Q: What does transition-state theory on rev-vdW-DF2//r2SCAN+rVV10 (no better than guessing on published processes) give for the initial uptake of tetrakis(tert-butoxo)hafnium after the inhibitor butanal (100 Pa; a layer with a one-molecule gap in each cell wherever it stays) on bare W(110) as against amorphous HfO2 with 6.7 × 10¹⁴ OH/cm² (precursor partial pressure 10 Pa) (remark: this method missed its lab check on sticking probabilities; first steps on ideal surfaces, not a film's selectivity; one patch of a glass that a learned potential made; this approach missed its lab check on selectivity; uptake on HfO2 is rough; uptake on W(110) may be too high)?
A: The log10 of the uptake rate on W(110) over that on HfO2 (150 °C) is -10.4, the log10 of the uptake rate on W(110) over that on HfO2 (250 °C) is -10.6 and the log10 of the uptake rate on W(110) over that on HfO2 (350 °C) is -10.4.